Calculated properties

## tetragonal rutile SnO2, ruthenium on the tin site (Ru_Sn), charge 0, spin 1, about D2h symmetry, nucleus: Sn with 6 O at 2.06 to 2.07 Å, 3.19 Å from the atom with the most spin, mean of 2 alike
DD-PBE0 on HSE06 geometries results
remark: the isotropic part lacks core polarization
a_iso(¹¹⁹Sn): 62.8 MHz
anisotropic ¹¹⁹Sn hyperfine coupling constant b (A∥ = a + 2b): 0.97 MHz